First-principles data

HSE03 predicts that the (110) surface of orthorhombic PbRb2O3 [Pnma, no. 62] (7.9 Å slab) has a theoretical E_gap of 2.94 eV.
HSE gives the (11-20) surface of delta-Al3Pd2 [P-3m1, no. 164] (6.3 Å slab) a theoretical E_gap of 0.00 eV.
HSE gives monoclinic ordered CaS0.8Se0.2 [C2/m, no. 12] a theoretical E_gap of 3.26 eV.
GGA-PBEsol gives hexagonal MoWZn2N4 [P-6m2, no. 187] a theoretical E_gap of 0.22 eV.
vdW-DF2 predicts that Al8P5Bi2As [Pm] has a theoretical E_gap of 0.37 eV.
HSE gives the (001) surface of tetragonal dizirconium silicide [I4/mmm, no. 139] (7.6 Å slab) a theoretical E_gap of 0.00 eV. Experiment gives bulk Zr2Si (tetragonal, I4/mcm) a band gap of 0 eV (metallic, no gap).
HISS gives the (100) surface of tetragonal MoGeSi [P4/nmm, no. 129] (8.5 Å slab) a theoretical E_gap of 0.00 eV.
r²SCAN gives the (0001) surface of trigonal In2Te [P-3m1, no. 164] (16.6 Å slab) a theoretical E_gap of 0.00 eV.